DFT results

## Ne–Lu pair (neutral atoms, isolated), ΔE = E_pair − ΣE_atom, lowest electronic state identified
scalar-relativistic r2SCAN results
remark: not checked against measurements
potential energy of interaction with the atoms 0.6 Å apart: 563.0 eV
potential energy of interaction with the atoms 0.7 Å apart: 317.3 eV
potential energy of interaction with the atoms 0.8 Å apart: 187.0 eV
potential energy of interaction with the atoms 0.9 Å apart: 116.3 eV
potential energy of interaction with the atoms 1 Å apart: 74.70 eV
potential energy of interaction with the atoms 1.1 Å apart: 48.85 eV

## Y–Sn pair (neutral atoms, isolated), ΔE = E_pair − ΣE_atom, lowest electronic state identified
scalar-relativistic PBE0 results
remark: not checked against measurements
potential energy of interaction with the atoms 1.3 Å apart: 71.85 eV
potential energy of interaction with the atoms 1.4 Å apart: 49.17 eV
potential energy of interaction with the atoms 1.5 Å apart: 33.39 eV
potential energy of interaction with the atoms 1.6 Å apart: 22.41 eV
potential energy of interaction with the atoms 1.8 Å apart: 9.604 eV
potential energy of interaction with the atoms 2 Å apart: 3.415 eV

## H–Cs pair (neutral atoms, isolated), ΔE = E_pair − ΣE_atom, lowest electronic state identified
scalar-relativistic PBE0 results
remark: not checked against measurements
potential energy of interaction with the atoms 1.2 Å apart: 7.886 eV
potential energy of interaction with the atoms 1.3 Å apart: 5.232 eV
potential energy of interaction with the atoms 1.4 Å apart: 3.328 eV
potential energy of interaction with the atoms 1.5 Å apart: 1.929 eV
potential energy of interaction with the atoms 1.6 Å apart: 0.883 eV
potential energy of interaction with the atoms 1.8 Å apart: -0.496 eV

## an isolated pair of neutral Mg and Ga atoms, lowest electronic state found, relative to the separate atoms
scalar-relativistic r2SCAN results
remark: not checked against measurements
potential energy of interaction with the atoms 1.1 Å apart: 39.28 eV
potential energy of interaction with the atoms 1.2 Å apart: 26.73 eV
potential energy of interaction with the atoms 1.3 Å apart: 18.68 eV
potential energy of interaction with the atoms 1.4 Å apart: 13.25 eV
potential energy of interaction with the atoms 1.5 Å apart: 9.454 eV
potential energy of interaction with the atoms 1.6 Å apart: 6.726 eV